Simulation summary

DFT (PBE) gives the (001) surface of ReSTe in F-43m (15.0 Å film) an electron work function of 4.7 eV.